Compound; Space group; System; Theory; Remark; Calculated bandgap energy [eV]; experiment
MgPb3SnS5; R3m; -2.4% uniaxial strain along [0001]; PBE0-1/3; -; 1.54; -
HfZrMoGa; P4mm, No. 99; -; HISS; -; 0.00; -
CoPd3Ni8; C2/m; -; DFT (PBEsol); -; 0.00; -
CaAuAs; P-6m2; +3% uniaxial strain along [1-100]; hybrid DFT (HSE06); -; 0.00; -
N2S3O; Cc; at 8 GPa; DD-r2SCANH; -; 3.14; -
RbKNa2S2; P4mm, No. 99; -; optB88-vdW; -; 2.38; -
RbMgSbI6; P312, No. 149; -; hybrid DFT (HSE06); -; 3.20; -
Ti4ZrS5Se5; P3m1, No. 156; fixed Hf4ZrS5Se5 cell; HISS; -; 0.75; -
WVSiN; Pmm2, No. 25; -; AM05; -; 0.00; -
SiC (silicon carbide); Imm2, No. 44; (010) biaxial strain, ε = +2.25%; PBE0; -; 1.93; unstrained SiC (4H, P63mc): band gap 3.3 eV
InGa3SbAs3; Amm2, No. 38; under 2 GPa; r2SCAN+D3(BJ); -; 0.54; -
Mn8C3N; C2/m; -; hybrid DFT (HSE06); doubtful; 0.00; -
Y2AlGaW2O12; P-3; -; DFT (PBEsol); -; 3.27; -
Be2SnSiP4; I-4, No. 82; -; EV93; -; 1.23; -
Al6P3AsSb2; P3m1, No. 156; +0.5% axial strain in the [0001] direction; revTPSS; -; 0.31; -
SiO2; C2221; +1.2% shear strain between [100] and [010]; hybrid DFT (HSE06); -; 7.52; unstrained SiO2 (amorphous, fused silica): band gap 9.0 eV (298 K)
AgVO3 (silver metavanadate); R-3c, No. 167; -; DFT (r2SCAN); doubtful: so small a gap may close between the k-points; 0.05; -
MgZn; Cmmm; -; HSE12; -; 0.00; MgZn (oP4 (AuCd type), Pmma): band gap 0 eV (a metal, no gap)
Mg2Zn2CdS5; Cm, No. 8; -; M08-SO; -; 4.90; -
In3Au4Sn; Im-3m; on the lattice of Mg3Au4Sn; DFT (LDA); -; 0.00; -
ScCoNiB2; I-4m2, No. 119; -; WC; -; 0.00; -
CaLi2; Fd-3m; on the lattice of CaAl2; DFT (r2SCAN); -; 0.00; -
W3Mo3Al2C4; P-3m1, No. 164; -; r2SCAN+SOC; -; 0.00; -
Zr2Te; P-3m1, No. 164; -; DFT (LDA); -; 0.00; -
Ta2MoCo; P4/mmm, No. 123; -; DFT (r2SCAN); -; 0.00; -
NbMoPtAl5; Pmm2, No. 25; -; TPSS; -; 0.00; -
NaAlPH; P6_3mc, No. 186; -; r2SCAN+D3(BJ); -; 2.72; -
Rb2Sb2SSe3; P1, No. 1; -; r2SCAN+D3(BJ); -; 1.72; -
Ca3SnSe4; P4/mmm; -; HSEsol; -; 0.59; -
Sr2Li2CoO2S2; I4/mmm, No. 139; +0.75% axial strain in the [001] direction; hybrid DFT (HSE06); -; 0.00; -
Au3TaSe2Te2; Cmm2, No. 35; -; hybrid DFT (HSE06); -; 1.50; -
CaMg2Cu4; I4/mmm, No. 139; -; DFT (r2SCAN); -; 0.00; -